Relaxed structures from a DFT study of Na on Ga's site in Ga3AlAs4 (P-43m)

They can include metastable forms and reference structures, such as a clean host or a free molecule. Learned potentials proposed many of the starting structures, and made any amorphous part.

A periodic cell (Al6As24Ga17Na, charge -2), relaxed in r2SCAN with forces of up to 0.14 eV/Å left:
48
Lattice="-5.6712 -5.6712 5.6712 -5.6712 5.6712 5.6712 -5.6712 0 -11.3425" pbc="T T T"
As -7.079 -1.405 -9.923
Ga -8.525 -0.048 -8.443
As -9.95 -1.458 -7.04
As -7.146 1.299 -7.016
Ga -8.499 -2.911 -5.653
Ga -8.515 2.759 -5.689
Al -5.729 -0.047 -5.639
As -9.876 -4.358 -4.316
As -4.243 1.392 -4.279
As -7.103 -1.459 -4.201
As -9.941 1.408 -4.236
Na -11.344 -2.797 -2.822
Ga -5.69 -2.83 -2.769
Ga -8.486 0.022 -2.791
Ga -2.835 -0.002 -2.837
Ga -11.342 2.826 -2.834
As -7.125 -4.271 -1.409
As -4.252 -1.404 -1.388
As -12.741 1.406 -1.433
As -7.038 1.46 -1.423
As -9.93 4.267 -1.419
As -9.834 -1.303 -1.311
Ga -8.497 -2.785 0.017
Al -16.951 -0.044 -0.028
Al -11.298 0.031 0.022
Al -5.667 0.019 0.017
Ga -8.518 2.838 -0.016
As -12.733 -1.459 1.369
As -4.213 1.401 1.408
As -7.087 4.268 1.388
As -7.067 -1.405 1.456
As -9.941 1.472 1.462
Ga -11.313 -2.829 2.789
Ga -14.16 -0.044 2.766
Ga -8.503 0.033 2.836
Ga -5.647 2.844 2.768
Ga -5.695 -2.833 2.883
As -9.941 -1.402 4.218
As -7.067 1.475 4.207
As -4.234 4.216 4.202
As -7.096 -4.281 4.278
Al -5.711 0.032 5.649
Ga -8.51 -2.786 5.651
Al -11.345 0.019 5.655
Ga -8.491 2.838 5.685
As -7.165 -1.311 6.982
As -9.967 1.457 7.094
Ga -8.517 0.018 8.456

A periodic cell (Al6As24Ga17Na, atomic moments summing to 1.1 μB), relaxed in r2SCAN:
48
Lattice="-5.6712 -5.6712 5.6712 -5.6712 5.6712 5.6712 -5.6712 0 -11.3425" pbc="T T T"
Ga -8.476 -0.023 -8.454
As -9.902 -1.466 -7.071
As -7.091 1.393 -7.085
As -9.929 4.208 -7.078
Ga -8.504 -2.929 -5.653
Al -5.714 -0.017 -5.694
Ga -8.506 2.739 -5.691
As -9.922 -4.268 -4.255
As -7.079 -1.465 -4.261
As -4.263 1.37 -4.253
As -9.941 1.391 -4.229
As -12.752 4.244 -4.248
Ga -8.428 0.022 -2.87
Ga -5.679 -2.831 -2.799
Na -11.345 -2.438 -2.827
Ga -2.834 -0.03 -2.837
Ga -11.341 2.827 -2.835
As -4.247 -1.431 -1.4
As -12.738 1.39 -1.442
As -7.044 1.436 -1.417
As -9.929 4.245 -1.422
As -9.63 -1.182 -1.123
Al -16.97 -0.013 0.026
Al -5.662 -0.013 0.009
Ga -8.513 2.828 -0.021
Ga -8.441 -2.925 0.064
Al -11.376 0.025 0.065
As -12.781 -1.463 1.398
As -9.921 1.441 1.447
As -4.249 1.375 1.437
As -7.09 4.239 1.402
As -7.063 -1.424 1.453
Ga -11.331 -2.836 2.792
Ga -14.208 -0.019 2.783
Ga -8.504 -0.003 2.835
Ga -5.657 2.841 2.801
Ga -5.677 -2.84 2.877
As -9.945 -1.423 4.218
As -12.759 1.375 4.235
As -7.086 1.439 4.226
As -7.075 -4.301 4.252
Ga -8.569 -2.925 5.605
Al -5.63 0.022 5.609
Al -11.348 -0.015 5.663
Ga -8.495 2.827 5.689
As -7.377 -1.186 6.796
As -9.963 1.435 7.086
Ga -8.581 0.022 8.538

A periodic cell (Al6As24Ga17Na, charge +2), relaxed in r2SCAN:
48
Lattice="-5.6712 -5.6712 5.6712 -5.6712 5.6712 5.6712 -5.6712 0 -11.3425" pbc="T T T"
Ga -8.481 -0.025 -8.476
As -9.929 4.212 -7.076
As -7.138 1.362 -7.043
Ga -8.501 -2.893 -5.67
Al -5.688 -0.024 -5.687
Ga -8.513 2.785 -5.672
Al -11.318 5.664 -5.644
As -9.901 -4.266 -4.272
As -7.076 -1.473 -4.261
As -9.941 1.385 -4.218
As -4.257 1.365 -4.242
As -12.751 4.243 -4.247
Ga -8.421 0.014 -2.874
Ga -5.676 -2.846 -2.799
Na -11.375 -2.419 -2.798
Ga -2.832 -0.046 -2.836
Ga -11.341 2.84 -2.834
As -12.737 1.386 -1.45
As -4.248 -1.437 -1.412
As -7.04 1.441 -1.407
As -9.924 4.244 -1.427
As -9.578 -1.149 -1.067
Ga -8.454 -2.961 0.05
Al -5.66 -0.021 -0.004
Ga -8.505 2.836 -0.031
Al -11.384 0.032 0.067
As -12.768 -1.459 1.415
As -7.071 -1.407 1.439
As -9.896 1.445 1.437
As -4.257 1.373 1.434
As -7.088 4.232 1.417
Ga -11.316 -2.854 2.803
Ga -14.211 -0.009 2.795
Ga -8.503 -0.004 2.832
Ga -5.655 2.832 2.804
Ga -5.698 -2.863 2.855
As -7.081 -4.306 4.242
As -4.245 -1.472 4.247
As -9.939 -1.412 4.222
As -12.749 1.367 4.238
As -7.105 1.436 4.238
Ga -8.555 -2.953 5.61
Al -5.609 0.02 5.606
Al -11.345 -0.026 5.672
Ga -8.495 2.836 5.693
As -7.423 -1.151 6.737
As -9.965 1.444 7.069
Ga -8.581 0.024 8.534

A periodic cell (Al6As24Ga17Na, charge +4), relaxed in r2SCAN:
48
Lattice="-5.6712 -5.6712 5.6712 -5.6712 5.6712 5.6712 -5.6712 0 -11.3425" pbc="T T T"
As -7.386 1.117 -6.789
Ga -8.44 -2.792 -5.729
Al -11.302 0.036 -5.702
Al -5.569 -0.022 -5.626
Ga -8.585 2.863 -5.606
As -9.672 -4.488 -4.511
As -7.073 -1.428 -4.25
As -9.969 1.398 -4.186
Ga -8.441 0.036 -2.859
Na -11.354 -2.886 -2.789
Ga -2.822 -0.013 -2.841
Ga -11.351 2.882 -2.823
As -12.737 1.395 -1.465
As -4.235 -1.386 -1.412
As -7.056 1.453 -1.406
As -9.908 4.249 -1.424
As -9.677 -1.2 -1.175
Ga -8.448 -2.899 0.036
Al -11.381 0.041 0.037
Al -5.674 -0.001 -0.013
Al -0.075 -0.015 -0.039
Ga -8.491 2.842 -0.015
As -9.904 -4.237 1.446
As -12.732 -1.461 1.412
As -7.077 -1.371 1.429
As -9.889 1.445 1.417
As -4.284 1.43 1.42
As -7.096 4.266 1.412
Ga -5.702 -2.838 2.803
Ga -8.505 0.006 2.832
Ga -2.883 -0.033 2.76
Ga -5.707 2.838 2.812
Ga -11.305 -2.838 2.851
Ga -14.131 -0.03 2.877
Ga -11.291 2.836 2.866
As -7.089 -4.238 4.226
As -9.933 -1.378 4.234
As -12.726 1.422 4.238
As -4.26 4.235 4.249
As -4.279 -1.447 4.253
As -7.118 1.436 4.253
Ga -8.546 -2.894 5.62
Al -11.338 -0.008 5.678
Ga -8.514 2.839 5.673
As -7.312 -1.224 6.864
As -9.954 1.454 7.066
As -7.095 4.245 7.087
Ga -8.567 0.035 8.516

A periodic cell (Al6As24Ga17Na, charge -1, atomic moments summing to 0.5 μB), relaxed in r2SCAN with forces of up to 0.10 eV/Å left:
48
Lattice="-5.6712 -5.6712 5.6712 -5.6712 5.6712 5.6712 -5.6712 0 -11.3425" pbc="T T T"
Ga -8.509 -0.035 -8.469
As -7.116 1.342 -7.073
Ga -8.543 -2.931 -5.669
Al -5.742 -0.043 -5.685
Ga -8.523 2.738 -5.719
Al -11.309 5.645 -5.678
As -9.934 -4.304 -4.27
As -7.105 -1.479 -4.25
As -9.969 1.397 -4.262
As -4.276 1.369 -4.264
Ga -8.441 0.056 -2.893
Ga -5.691 -2.823 -2.788
Ga -2.834 -0.017 -2.84
Ga -11.354 2.821 -2.842
Na -11.181 -2.569 -2.635
As -12.777 1.398 -1.463
As -4.257 -1.417 -1.403
As -7.039 1.457 -1.433
As -9.936 4.244 -1.431
As -9.587 -1.09 -1.072
Al -5.664 0.009 0.008
Ga -8.517 2.837 -0.026
Ga -8.449 -2.912 0.059
Al -11.405 0.062 0.057
As -12.774 -1.476 1.377
As -4.238 1.403 1.41
As -9.938 1.46 1.446
As -7.092 4.253 1.389
As -7.066 -1.414 1.451
Ga -11.309 -2.809 2.793
Ga -14.208 -0.038 2.751
Ga -8.508 0.017 2.833
Ga -5.655 2.845 2.79
Ga -5.676 -2.849 2.873
As -9.929 -1.415 4.223
As -12.779 1.374 4.225
As -7.081 1.456 4.206
As -4.25 4.229 4.221
As -7.099 -4.281 4.257
As -4.275 -1.444 4.276
Al -5.741 -0.006 5.641
Ga -8.505 -2.819 5.658
Al -11.348 -0.004 5.65
Ga -8.506 2.82 5.673
As -7.152 -1.369 7.004
As -9.968 1.435 7.078
As -7.094 4.241 7.079
Ga -8.531 -0.02 8.43

A periodic cell (Al6As24Ga17Na, charge +1, atomic moments summing to 0.5 μB), relaxed in r2SCAN with forces of up to 0.16 eV/Å left:
48
Lattice="-5.6712 -5.6712 5.6712 -5.6712 5.6712 5.6712 -5.6712 0 -11.3425" pbc="T T T"
Ga -8.506 -0.044 -8.502
As -9.918 -1.468 -7.075
As -7.152 1.307 -7.032
Ga -8.493 -2.862 -5.65
Al -5.662 -0.035 -5.675
Ga -8.519 2.814 -5.689
Al -11.344 5.647 -5.662
As -9.881 -4.338 -4.293
As -4.244 1.386 -4.257
As -7.069 -1.452 -4.238
As -9.931 1.397 -4.239
Ga -8.421 0.044 -2.866
Ga -5.658 -2.835 -2.792
Na -11.352 -2.499 -2.81
Ga -2.833 -0.028 -2.837
Ga -11.341 2.831 -2.836
As -4.239 -1.419 -1.396
As -12.749 1.398 -1.431
As -7.041 1.442 -1.413
As -9.917 4.229 -1.424
As -9.632 -1.175 -1.129
Al -5.668 -0.016 0.004
Ga -8.503 2.823 -0.01
Ga -8.427 -2.911 0.063
Al -11.375 0.042 0.069
As -12.757 -1.462 1.403
As -9.914 1.439 1.449
As -4.257 1.387 1.426
As -7.098 4.247 1.4
As -7.061 -1.419 1.454
Ga -11.322 -2.846 2.804
Ga -14.181 -0.035 2.816
Ga -8.503 -0.008 2.834
Ga -5.677 2.835 2.794
Ga -5.682 -2.85 2.862
As -9.946 -1.415 4.215
As -12.753 1.386 4.241
As -7.092 1.435 4.224
As -4.274 4.222 4.244
As -7.09 -4.286 4.253
Ga -8.583 -2.911 5.599
Al -5.629 0.035 5.602
Al -11.347 -0.018 5.666
Ga -8.507 2.819 5.678
As -7.371 -1.186 6.802
As -9.964 1.434 7.081
As -7.09 4.226 7.088
Ga -8.584 0.038 8.538

A periodic cell (Al6As24Ga17Na, charge +1, atomic moments summing to 1.6 μB), relaxed in r2SCAN:
48
Lattice="-5.6712 -5.6712 5.6712 -5.6712 5.6712 5.6712 -5.6712 0 -11.3425" pbc="T T T"
As -7.345 1.144 -6.83
Ga -8.468 -2.815 -5.692
Al -5.609 -0.041 -5.625
Ga -8.566 2.863 -5.631
As -9.774 -4.392 -4.401
As -12.755 4.254 -4.256
As -7.067 -1.435 -4.229
As -9.948 1.421 -4.216
Ga -8.451 0.041 -2.851
Ga -2.83 -0.01 -2.845
Ga -11.351 2.851 -2.822
Na -11.435 -2.944 -2.73
As -4.244 -1.405 -1.411
As -12.75 1.417 -1.434
As -7.048 1.453 -1.422
As -9.906 4.256 -1.43
As -9.781 -1.275 -1.309
Ga -8.471 -2.832 0.008
Al -11.338 0.038 0.011
Al -5.666 0.007 -0.008
Ga -8.494 2.839 -0.014
As -9.896 -4.243 1.415
As -12.722 -1.439 1.393
As -7.07 -1.393 1.428
As -9.91 1.447 1.426
As -4.252 1.426 1.403
As -7.082 4.262 1.403
Ga -11.306 -2.83 2.821
Ga -5.702 -2.846 2.836
Ga -2.895 -0.057 2.796
Ga -14.133 -0.027 2.834
Ga -8.496 0.018 2.827
Ga -5.673 2.84 2.803
Ga -11.325 2.826 2.873
As -7.103 -4.257 4.247
As -9.927 -1.389 4.227
As -7.086 1.446 4.236
As -4.289 -1.45 4.263
As -12.749 1.41 4.258
Ga -8.521 -2.83 5.639
Al -5.652 0.041 5.645
Al -5.695 5.659 5.643
Al -11.334 0.001 5.67
Ga -8.501 2.839 5.67
As -7.198 -1.282 6.958
As -9.948 1.449 7.078
Ga -8.535 0.037 8.498
As -9.928 -1.42 9.9

A periodic cell (Al6As24Ga17Na, charge +1, atomic moments summing to 1.6 μB), relaxed in r2SCAN:
48
Lattice="-5.6712 -5.6712 5.6712 -5.6712 5.6712 5.6712 -5.6712 0 -11.3425" pbc="T T T"
As -7.344 1.132 -6.833
Al -11.341 -5.664 -5.662
Ga -8.501 -2.859 -5.652
Al -5.608 -0.062 -5.616
Ga -8.572 2.85 -5.616
As -9.888 -4.291 -4.281
As -12.748 4.243 -4.255
As -7.071 -1.454 -4.227
As -9.956 1.411 -4.203
Ga -8.43 0.045 -2.858
Ga -2.828 -0.018 -2.836
Ga -11.356 2.846 -2.804
Na -11.492 -2.766 -2.587
As -4.24 -1.414 -1.404
As -12.757 1.417 -1.414
As -7.04 1.447 -1.416
As -9.901 4.247 -1.422
As -9.693 -1.22 -1.221
Ga -8.439 -2.869 0.041
Al -11.351 0.045 0.039
Al -5.657 0.002 0.001
Ga -8.487 2.835 -0.008
As -9.905 -4.253 1.428
As -12.745 -1.431 1.407
As -7.057 -1.403 1.444
As -9.899 1.442 1.437
As -4.252 1.421 1.42
As -7.08 4.256 1.411
Ga -5.688 -2.854 2.849
Ga -11.318 -2.824 2.821
Ga -2.89 -0.076 2.793
Ga -14.172 -0.001 2.821
Ga -8.488 0.009 2.837
Ga -5.671 2.846 2.819
Ga -11.322 2.822 2.88
As -9.926 -1.4 4.227
As -7.081 1.44 4.243
As -7.091 -4.271 4.251
As -4.27 -1.464 4.272
As -12.744 1.396 4.255
As -4.26 4.249 4.255
Ga -8.534 -2.862 5.626
Al -5.637 0.032 5.638
Al -11.331 -0.008 5.673
Ga -8.497 2.832 5.677
As -7.248 -1.257 6.911
As -9.94 1.436 7.083
Ga -8.541 0.031 8.525

A periodic cell (Al6As24Ga17Na, atomic moments summing to 1.1 μB), relaxed in r2SCAN:
48
Lattice="-5.6712 -5.6712 5.6712 -5.6712 5.6712 5.6712 -5.6712 0 -11.3425" pbc="T T T"
As -7.095 -1.407 -9.916
As -9.952 -1.453 -7.059
As -7.268 1.273 -6.948
Al -5.694 -0.029 -5.652
Ga -8.569 2.822 -5.65
Al -11.317 -5.652 -5.642
Ga -8.541 -2.903 -5.647
As -9.948 -4.245 -4.237
As -7.103 -1.459 -4.239
As -9.975 1.418 -4.215
As -4.27 1.403 -4.245
Ga -8.442 0.057 -2.874
Ga -5.695 -2.819 -2.776
Ga -2.849 -0.012 -2.828
Ga -11.374 2.847 -2.809
Na -11.366 -2.629 -2.588
As -4.264 -1.408 -1.389
As -12.775 1.418 -1.424
As -7.058 1.464 -1.412
As -9.937 4.266 -1.423
As -9.646 -1.132 -1.128
Al -5.682 0.011 0.014
Ga -8.525 2.853 -0.009
Ga -8.458 -2.882 0.06
Al -11.388 0.067 0.066
As -12.772 -1.438 1.409
As -4.273 1.414 1.429
As -7.1 4.257 1.418
As -7.077 -1.4 1.462
As -9.936 1.469 1.458
Ga -11.33 -2.812 2.817
Ga -14.215 0.007 2.775
Ga -8.517 0.022 2.845
Ga -2.885 -0.044 2.844
Ga -5.68 2.848 2.828
Ga -5.703 -2.843 2.877
As -9.943 -1.4 4.242
As -7.098 1.445 4.249
As -7.108 -4.276 4.267
As -12.78 1.391 4.253
As -4.281 4.252 4.257
Ga -8.546 -2.858 5.647
Al -11.358 0.004 5.677
Al -5.683 0.012 5.659
Ga -8.51 2.843 5.694
As -7.261 -1.292 6.958
As -9.967 1.449 7.094
Ga -8.566 0.026 8.51

A periodic cell (Al6As24Ga17Na, charge -1, atomic moments summing to 0.5 μB), relaxed in r2SCAN:
48
Lattice="-5.6712 -5.6712 5.6712 -5.6712 5.6712 5.6712 -5.6712 0 -11.3425" pbc="T T T"
As -7.402 1.091 -6.783
Ga -8.512 -2.92 -5.663
Al -5.634 -0.09 -5.604
Ga -8.589 2.861 -5.628
As -9.896 -4.328 -4.301
As -7.113 -1.468 -4.22
As -9.963 1.383 -4.226
Ga -5.678 2.808 -2.866
Ga -5.686 -2.859 -2.795
Ga -8.522 -0.028 -2.792
Ga -2.836 -0.017 -2.837
Ga -11.367 2.813 -2.823
Na -11.543 -3.027 -2.675
As -7.118 -4.275 -1.412
As -9.896 -1.392 -1.36
As -4.26 -1.423 -1.409
As -12.761 1.387 -1.436
As -7.079 1.416 -1.425
As -9.918 4.241 -1.445
Ga -8.502 -2.792 -0.002
Al -16.96 -0.018 -0.022
Al -11.297 0 -0.008
Al -5.681 -0.011 0.001
Ga -8.516 2.824 -0.012
As -9.905 -4.266 1.412
As -12.732 -1.447 1.391
As -7.084 -1.416 1.442
As -9.94 1.438 1.435
As -4.251 1.412 1.385
As -7.092 4.249 1.395
Ga -5.707 -2.855 2.85
Ga -2.914 -0.094 2.798
Ga -14.169 -0.017 2.765
Ga -8.521 0.005 2.829
Ga -5.679 2.818 2.793
As -9.96 -1.426 4.211
As -7.086 1.431 4.223
As -4.266 4.231 4.191
As -7.103 -4.279 4.265
As -4.293 -1.478 4.287
Ga -8.518 -2.794 5.638
Al -11.351 -0.001 5.653
Al -5.723 -0.013 5.667
Ga -8.51 2.821 5.67
As -7.158 -1.382 7.018
As -9.963 1.433 7.087
As -7.075 4.241 7.071
Ga -8.514 -0.002 8.442

A periodic cell (Al6As24Ga17Na, charge -1, atomic moments summing to 0.5 μB), relaxed in r2SCAN with forces of up to 0.10 eV/Å left:
48
Lattice="-5.6712 -5.6712 5.6712 -5.6712 5.6712 5.6712 -5.6712 0 -11.3425" pbc="T T T"
As -7.088 -1.405 -9.916
Ga -8.519 -0.019 -8.451
As -7.146 1.353 -7.029
Ga -8.451 -2.848 -5.708
Al -5.718 -0.014 -5.662
Ga -8.53 2.778 -5.681
As -9.754 -4.417 -4.434
As -4.241 1.385 -4.271
As -7.077 -1.445 -4.221
As -9.947 1.396 -4.245
Na -11.233 -2.838 -2.889
Ga -11.33 2.836 -2.851
Ga -5.669 -2.837 -2.793
Ga -8.483 0.015 -2.824
Ga -2.832 -0.018 -2.843
As -12.725 1.399 -1.458
As -4.248 -1.415 -1.396
As -7.053 1.443 -1.426
As -9.935 4.268 -1.424
As -9.787 -1.299 -1.274
Ga -8.475 -2.83 0.034
Al -11.318 0.024 0.022
Al -5.668 0.006 0.006
Ga -8.515 2.838 -0.023
As -12.734 -1.467 1.373
As -7.061 -1.415 1.446
As -4.224 1.399 1.4
As -9.926 1.453 1.442
As -7.084 4.259 1.384
Ga -11.319 -2.845 2.793
Ga -14.138 -0.05 2.802
Ga -8.499 0.016 2.831
Ga -5.654 2.836 2.771
Ga -5.672 -2.849 2.863
As -9.94 -1.412 4.214
As -7.072 1.463 4.209
As -4.245 4.223 4.213
As -7.104 -4.27 4.253
As -4.28 -1.443 4.281
As -12.767 1.403 4.258
Ga -8.525 -2.808 5.638
Al -5.716 0.021 5.646
Al -5.667 5.631 5.629
Al -11.333 0.003 5.656
Ga -8.489 2.835 5.679
As -7.171 -1.343 6.974
As -9.943 1.436 7.086
Ga -8.509 -0.005 8.47

A periodic cell (Al12As48Ga35Na, charge -1, atomic moments summing to 0.5 μB), relaxed in r2SCAN:
96
Lattice="5.6712 11.3425 5.6712 5.6712 5.6712 -11.3425 -5.6712 11.3425 -5.6712" pbc="T T T"
Ga 0 14.191 -14.184
As 1.411 15.624 -12.776
Al 5.608 11.327 -11.36
Ga 2.816 14.181 -11.368
Ga 2.852 8.541 -11.336
Al -0.057 17 -11.349
Ga 2.907 19.807 -11.287
As 4.215 9.966 -9.979
As 1.39 12.787 -9.951
As -1.427 15.584 -9.903
As 4.25 15.589 -9.937
As 1.403 18.42 -9.937
As 7.082 18.423 -9.927
As 4.295 21.273 -9.887
Ga 2.821 11.33 -8.591
Ga 2.842 5.687 -8.472
Ga 0.015 8.501 -8.513
Ga -2.813 11.345 -8.52
Ga -0.002 14.173 -8.521
Ga 5.671 14.168 -8.507
Ga 2.836 17.008 -8.515
Ga 5.697 19.847 -8.486
Ga 2.836 22.694 -8.504
Ga 8.501 22.688 -8.508
Na 5.841 8.711 -8.311
As 1.441 9.919 -7.104
As -1.377 12.748 -7.116
As 4.24 12.742 -7.112
As 1.419 15.592 -7.1
As 7.086 15.598 -7.096
As 4.261 18.424 -7.095
As 9.929 18.43 -7.077
As 1.418 21.268 -7.098
As 7.089 21.269 -7.093
As 4.254 24.113 -7.089
As 4.209 7.039 -7.033
As 7.406 10.227 -6.782
Ga 2.828 2.838 -5.665
Ga 2.812 8.429 -5.679
Ga -2.823 8.509 -5.684
Al 0.015 11.319 -5.698
Al -5.624 11.353 -5.668
Ga -2.841 14.096 -5.693
Ga 2.838 14.166 -5.682
Ga 8.52 14.199 -5.668
Al 0 17 -5.684
Al 5.679 17.014 -5.668
Ga 2.841 19.843 -5.682
Al 5.67 22.682 -5.682
Al 5.644 11.398 -5.615
As -1.391 9.916 -4.273
As 4.232 9.909 -4.276
As -4.224 12.735 -4.299
As 1.41 12.753 -4.269
As -1.422 15.577 -4.284
As 4.25 15.597 -4.263
As 9.929 15.622 -4.254
As 1.414 18.424 -4.275
As 7.098 18.431 -4.267
As 4.259 21.259 -4.27
As 1.38 7.078 -4.226
As 7.088 12.812 -4.221
Ga -2.848 11.341 -2.913
Ga -2.768 17.068 -2.879
Ga 0.04 19.876 -2.858
Ga 0 2.831 -2.826
Ga 2.814 5.655 -2.833
Ga -0.017 8.505 -2.841
Ga 5.667 8.51 -2.847
Ga 2.835 11.334 -2.846
Ga -0.001 14.175 -2.843
Ga 5.652 14.201 -2.801
Ga 2.835 17.014 -2.842
As 1.414 4.246 -1.402
As -1.424 7.11 -1.436
As 4.254 7.083 -1.428
As 1.414 9.923 -1.429
As -1.414 12.738 -1.439
As 4.244 12.752 -1.414
As 1.414 15.597 -1.425
As 7.073 15.601 -1.408
As 4.26 18.424 -1.427
As -1.369 18.478 -1.422
As 1.435 21.276 -1.438
Ga 2.832 8.497 -0.008
Al 0 11.332 -0.006
Al 5.671 11.336 -0.006
Ga 2.827 14.172 0.002
Al 0.007 17.012 -0.004
Al 5.66 17.009 0.013
As 1.398 7.079 1.394
As 4.25 9.925 1.407
As 7.08 12.752 1.412
As 4.243 15.59 1.419
As 1.416 18.441 1.403
Ga 2.848 11.347 2.842

A periodic cell (Al12As48Ga35Na, charge -2), relaxed in r2SCAN:
96
Lattice="5.6712 11.3425 5.6712 5.6712 5.6712 -11.3425 -5.6712 11.3425 -5.6712" pbc="T T T"
Ga 0.001 14.187 -14.179
Ga 2.855 22.686 -14.13
As 1.413 15.611 -12.764
As 4.231 18.415 -12.766
Al 5.617 11.34 -11.356
Ga 2.816 14.17 -11.362
Ga 2.83 8.546 -11.346
Al -0.059 16.984 -11.334
Ga 2.837 19.89 -11.345
As 4.178 9.999 -10.015
As 1.411 18.418 -9.954
As 7.084 12.725 -9.925
As 1.392 12.775 -9.937
As -1.422 15.562 -9.891
As 4.25 15.579 -9.936
As 7.079 18.404 -9.926
As 4.277 21.258 -9.911
Ga 2.825 11.333 -8.57
Ga 2.823 5.641 -8.453
Ga 0.025 8.488 -8.513
Na 5.68 8.489 -8.5
Ga -2.816 11.329 -8.51
Ga -0.002 14.157 -8.514
Ga 5.669 14.152 -8.511
Ga 2.824 17.005 -8.528
Ga -0.007 19.828 -8.526
Ga 5.67 19.841 -8.51
Ga 2.836 22.684 -8.515
Ga 8.502 22.679 -8.502
As 1.442 9.905 -7.095
As -1.375 12.735 -7.11
As 4.254 12.723 -7.1
As 1.418 15.58 -7.098
As 7.089 15.579 -7.089
As 4.255 18.406 -7.098
As 9.929 18.417 -7.064
As 1.414 21.254 -7.099
As 7.062 21.256 -7.11
As 4.253 24.099 -7.089
As 4.165 6.978 -6.999
As 7.175 10.02 -7
Ga 2.824 8.43 -5.664
Al -5.614 11.312 -5.69
Al 0.02 11.312 -5.692
Al 5.719 11.347 -5.661
Ga -2.823 14.103 -5.685
Ga 2.844 14.151 -5.691
Ga 8.523 14.173 -5.657
Al -0.014 16.979 -5.683
Al 5.681 17.003 -5.666
Ga 2.84 19.831 -5.683
Al 5.672 22.679 -5.68
Ga 2.831 25.512 -5.663
As -4.169 12.652 -4.353
As -1.377 9.896 -4.271
As 4.257 9.906 -4.28
As 1.417 12.744 -4.261
As -1.434 15.581 -4.261
As 4.251 15.578 -4.262
As 9.93 15.608 -4.255
As 1.419 18.393 -4.283
As 7.108 18.408 -4.259
As 4.264 21.249 -4.264
As 1.389 7.068 -4.22
As 7.072 12.788 -4.221
Ga -2.827 11.316 -2.899
Ga 2.831 11.302 -2.853
Ga 0.032 19.837 -2.865
Ga 0 2.819 -2.817
Ga 2.811 5.636 -2.83
Ga -0.009 8.491 -2.843
Ga -0.02 14.158 -2.844
Ga 5.646 14.168 -2.803
Ga 2.837 16.996 -2.838
As 1.434 21.232 -1.456
As 1.41 4.234 -1.389
As -1.422 7.109 -1.439
As 4.244 7.067 -1.425
As 1.408 9.907 -1.417
As 4.23 12.723 -1.416
As 1.408 15.58 -1.422
As 7.048 15.565 -1.396
As 4.261 18.415 -1.421
As -1.377 18.46 -1.429
Ga 2.821 8.479 0.004
Al -0.016 11.332 -0.016
Al 5.67 11.324 0
Ga 2.825 14.158 0.004
Al 0 17.013 -0.003
Al 5.664 17 0.018
Ga 2.847 19.84 -0.005
As 4.249 9.909 1.41
As 7.085 12.74 1.42
As 4.246 15.577 1.424
As 1.417 18.425 1.414
Ga 2.848 11.336 2.849

A periodic cell (Al12As48Ga35Na, atomic moments summing to 1.1 μB), relaxed in r2SCAN:
96
Lattice="5.6712 11.3425 5.6712 5.6712 5.6712 -11.3425 -5.6712 11.3425 -5.6712" pbc="T T T"
Ga -0.004 14.198 -14.184
As 1.42 15.617 -12.772
Al -0.01 11.359 -11.352
Ga 2.828 14.195 -11.354
Ga 2.838 8.562 -11.34
Al 5.618 11.353 -11.349
Al -0.008 16.989 -11.32
Ga 2.885 19.841 -11.305
As 4.211 9.978 -9.962
As 1.395 12.792 -9.946
As 7.076 12.76 -9.935
As -1.43 15.586 -9.9
As 4.256 15.603 -9.93
As 1.416 18.431 -9.928
As 4.288 21.286 -9.899
Ga 2.824 11.362 -8.568
Ga 0.002 8.516 -8.511
Ga -2.829 11.357 -8.518
Ga 0.006 14.189 -8.508
Ga 5.673 14.181 -8.506
Ga 2.84 17.017 -8.509
Ga 5.685 19.847 -8.497
Ga 2.829 22.691 -8.504
Na 5.755 8.496 -8.354
As 1.419 9.945 -7.105
As -1.395 12.763 -7.111
As 4.244 12.76 -7.104
As 1.419 15.606 -7.093
As 7.087 15.608 -7.092
As 4.259 18.432 -7.089
As 9.922 18.447 -7.078
As 1.408 21.271 -7.091
As 7.073 21.286 -7.1
As 4.248 24.12 -7.096
As 4.082 6.929 -6.937
As 7.304 10.137 -6.889
Ga 2.829 2.844 -5.671
Al -0.015 5.687 -5.668
Ga -2.835 8.517 -5.678
Ga 2.793 8.521 -5.656
Al 0.006 11.35 -5.683
Ga -2.824 14.175 -5.695
Ga 2.836 14.18 -5.682
Ga 8.506 14.192 -5.674
Al 0.002 17.018 -5.681
Al 5.673 17.02 -5.668
Ga 2.84 19.856 -5.679
Al 5.66 11.393 -5.641
As -4.139 12.649 -4.367
As -1.383 9.909 -4.271
As 4.249 9.932 -4.263
As 1.417 12.765 -4.26
As -1.412 15.601 -4.268
As 4.249 15.601 -4.26
As 9.923 15.613 -4.263
As 1.423 18.431 -4.272
As 7.086 18.447 -4.267
As 4.256 21.276 -4.264
As 1.393 7.088 -4.232
As 7.09 12.798 -4.225
Ga -2.807 11.327 -2.867
Ga -2.788 17.068 -2.858
Ga 0.023 19.866 -2.863
Ga 0 2.843 -2.828
Ga -2.841 5.682 -2.842
Ga 2.825 5.677 -2.828
Ga -0.001 8.516 -2.826
Ga 5.666 8.511 -2.844
Ga 2.828 11.341 -2.84
Ga -0.002 14.181 -2.842
Ga 5.641 14.185 -2.82
Ga 2.833 17.018 -2.842
Ga 8.46 16.991 -2.847
As 1.406 4.266 -1.405
As -1.43 7.116 -1.437
As 4.252 7.094 -1.418
As 1.415 9.932 -1.413
As -1.411 12.755 -1.423
As 4.236 12.756 -1.414
As 1.415 15.6 -1.424
As 7.051 15.586 -1.403
As 4.25 18.439 -1.427
As -1.379 18.475 -1.417
As 1.428 21.266 -1.443
Ga 2.83 8.508 0.002
Al 0.004 11.348 0.001
Al 5.666 11.349 -0.005
Ga 2.83 14.184 0.003
Al 0.009 17.023 -0.009
Al 0.011 22.681 -0.025
As 4.254 9.932 1.41
As 1.42 12.759 1.42
As 7.079 12.766 1.413
As 4.251 15.601 1.417
As 1.413 18.447 1.412
Ga 2.848 11.352 2.842
